Simulation summary

| Formula | Space group | Method | G_VRH [GPa] | Young's modulus (Voigt–Reuss–Hill average) [GPa] | Poisson's ratio (Voigt–Reuss–Hill average) | Longitudinal acoustic velocity (polycrystalline average) [km/s] | S-wave velocity of the polycrystalline material [km/s] |
|---|---|---|---|---|---|---|---|
| GaAlNSb | Cc, No. 9 | PBEsol | 48.42 | 124.8 | 0.289 | 5.480 | 2.985 |